Simulation summary

HSE06 run on monoclinic HfO₂, Sr-S pair (Sr_Hf–S_O), charge +1, spin 1/2, on the O site with 3 Hf at a mean 2.08 Å, about C1 symmetry, nucleus: Sr with 6 O at 2.25 to 2.51 Å and 1 S at 2.74 Å, part of the defect, 2.74 Å from the atom with the most spin (remark: this charge is never the stable one) finished: nuclear quadrupole coupling constant of ⁸⁷Sr = 77.9 MHz, asymmetry parameter of the electric-field-gradient (EFG) tensor = 0.73, ∫(ρ↑ − ρ↓) dV over the atom's Voronoi cell = 0.020 electrons, net p-electron spin within the atom's projector augmented-wave sphere = 0.003 electrons, d-orbital spin population in the atom's PAW sphere = 0.012 electrons, f-electron spin density integrated over the atomic PAW sphere = 0.002 electrons